[r2SCAN meta-GGA] Ba₃Pd₂ intermetallic (No. 164): shear modulus = 7 GPa, elastic modulus (E) = 18 GPa
[r2SCAN+rVV10] ZrTe₂Br₅ (1 0 0) (No. 12): specific surface energy = 0.13 J/m^2
[r2SCAN+D4] lithium silver telluride (Li₄Ag₂Te₃) (No. 164), (011̄1) facet: specific surface energy = 0.30 J/m^2
[r2SCAN+rVV10] sodium niobium oxide (Na₃NbO₄) (No. 12): shear modulus = 53 GPa, elastic modulus (E) = 129 GPa
[a learned potential, on a structure that the potential relaxed and DFT didn't] Bi2Sn2O7 (Fd-3m): mean atomic volume of the structure optimised with a machine-learned potential and not with DFT = 13.35 Å³ per atom, energy of formation ΔEf from a machine-learned interatomic potential at the geometry optimized with that potential rather than DFT = -1.620 eV per atom, ΔE_MLIP vs. competing phases (MLIP-relaxed, not DFT-relaxed) = 27 meV per atom
[r2SCAN meta-GGA] PtHfO4 (P2/m): K0 = 229 GPa
[r2SCAN meta-GGA] Mg2W3O8 (P63mc), (0001) surface (remark: may be polar): specific surface energy = 1.26 J/m^2
[r2SCAN meta-GGA] Rh₄Zn₂Ga₃ intermetallic (No. 139): calculated band-gap energy = 0.00 eV